First-principles data

## KLi2AgP2O7 (C2/c, #15)
r²SCAN+rVV10 results
density: 3.32 g/cm³
energy above competing phases: 26 meV/atom
cohesive energy: 4.89 eV/atom

## potassium uranium oxide (KUO3) (Pm-3m, #221)
DFT (r2SCAN) results
magnetic moment: 0.00 μB/atom

## TaCu6Ga4Al2 (Immm)
DFT (r2SCAN) results
shear modulus: 74 GPa
Young's modulus: 190 GPa

## zinc hafnium oxide (ZnHfO3) (R-3c, #167), (01-12) surface
DFT (r2SCAN) results
surface energy: 1.33 J/m2

## KBa3Sn2TaO10 (I4mm, #107)
DFT (r2SCAN) results
formation energy: -2.67 eV/atom

## BeTe (P42/mnm), interstitial H
r²SCAN, against HSE06's band edges results
defect's donor level, below the conduction-band bottom: 1.90 eV
defect's deepest level, from the nearer band edge: 0.76 eV
defect's acceptor level, above the valence-band top: 0.76 eV
formation energy of interstitial H⁺ at the valence-band top: 1.30 eV

## Hf4Mo4B16H (P3m1, #156)
DFT (r2SCAN) results
volume: 9.0 Å³/atom

## Ir3Sb2Te9 (Cmcm)
DFT (r2SCAN) results
bulk modulus: 35 GPa